Calculated properties

At the harmonic transition-state theory on rev-vdW-DF2 level, the reaction CH2CO* + O* → CHCO* + OH* on the Mo(110) surface (remark: this method missed its lab check on barriers) shows a log10 of the forward rate constant in s⁻¹ at 200 °C, per site at unit coverages of -0.5, a log10 of the forward rate constant in s⁻¹ at 300 °C, per site at unit coverages of 1.9, a log10 of the forward rate constant in s⁻¹ at 400 °C, per site at unit coverages of 3.7 and a log10 of the reverse reaction rate per site in s⁻¹ at unit coverages and 300 °C of 6.2.
At the harmonic transition-state theory on rev-vdW-DF2 level, the reaction CH3CH(CH3)CH(CH3)CH3* → CH3CH(CH3)C(CH3)CH3* + H* on Ru(0001) (remark: this method missed its lab check on barriers) shows a lg(k_fwd/s⁻¹) at 200 °C of 4.7, a lg(k_fwd/s⁻¹) at 300 °C of 6.0, a lg(k_fwd/s⁻¹) at 400 °C of 7.0, a log10 of the reverse reaction rate per site in s⁻¹ at unit coverages and 300 °C of 6.9 and a log10 of the reactive sticking coefficient at 300 °C of -3.9.
At the harmonic transition-state theory on optB88-vdW//rev-vdW-DF2 level, the reaction Rh(CH2CHCH2)2* → Rh(CH2CHCH2)(CH2CHCH)* + H* on Si-terminated MnP-type RhSi(011) (axes b < a < c) (remark: the same calculation in rev-vdW-DF2 missed its lab check on barriers) shows a lg(k_fwd/s⁻¹) at 200 °C of 5.2, a lg(k_fwd/s⁻¹) at 300 °C of 6.5, a lg(k_fwd/s⁻¹) at 400 °C of 7.4 and a log10 of the reverse reaction rate per site in s⁻¹ at unit coverages and 300 °C of 4.6.
At the harmonic transition-state theory on rev-vdW-DF2 level, N₂H₄* dissociation to NH₂NH* + H* on CH₂CHCH₂/Rh(111) with 3.0 CH₂CHCH₂ species/nm² (lateral cell area: 1.01 nm²) (remark: this method missed its lab check on clean surfaces' barriers) shows a lg(k_fwd/s⁻¹) at 200 °C of 7.1, a lg(k_fwd/s⁻¹) at 300 °C of 8.0, a lg(k_fwd/s⁻¹) at 400 °C of 8.6 and a log10 of the reverse reaction rate per site in s⁻¹ at unit coverages and 300 °C of 4.1.
At the harmonic transition-state theory on rev-vdW-DF2 level, the surface reaction CH3C(CH)O_ads → CH3CO_ads + CH_ads over Ir(111) (remark: this method missed its lab check on barriers) shows a lg(k_fwd/s⁻¹) at 200 °C of 6.7, a lg(k_fwd/s⁻¹) at 300 °C of 7.7, a lg(k_fwd/s⁻¹) at 400 °C of 8.4 and a log10 of the reverse reaction rate per site in s⁻¹ at unit coverages and 300 °C of 2.5.
At the harmonic transition-state theory on r2SCAN+rVV10//rev-vdW-DF2 level, cyclo[CH(SiH3)CHCHCHCH](ads) → cyclo[CH(SiH2)CHCHCHCH](ads) + H(ads) on the Si-terminated (111) surface of C54-TiSi2 (remark: the same calculation in rev-vdW-DF2 missed its lab check on barriers) shows a lg(k_fwd/s⁻¹) at 200 °C of 11.5, a lg(k_fwd/s⁻¹) at 300 °C of 11.6, a lg(k_fwd/s⁻¹) at 400 °C of 11.7, a log10 of the reverse reaction rate per site in s⁻¹ at unit coverages and 300 °C of 8.8 and a log10 of the reactive sticking coefficient at 300 °C of -0.2.
At the harmonic transition-state theory on rev-vdW-DF2 level, the surface reaction cyclo[CCHCHCHCH]* → cyclo[CCCHCHCH]* + H* on a θ-CuAl2(001) surface terminated by Al (remark: this method missed its lab check on barriers; the surface itself rearranges) shows a lg(k_fwd/s⁻¹) at 200 °C of 0.8, a lg(k_fwd/s⁻¹) at 300 °C of 3.0, a lg(k_fwd/s⁻¹) at 400 °C of 4.6 and a log10 of the reverse reaction rate per site in s⁻¹ at unit coverages and 300 °C of 4.7.
According to harmonic transition-state theory on RPBE//rev-vdW-DF2, the reaction AlH(CH3)2F* → AlH(CH3)2* + F* on Al/Rh-terminated RhAl(110) (remark: a pose with a barely broken bond is lower) has a lg(k_fwd/s⁻¹) at 200 °C of 5.1, a lg(k_fwd/s⁻¹) at 300 °C of 6.5 and a lg(k_fwd/s⁻¹) at 400 °C of 7.5.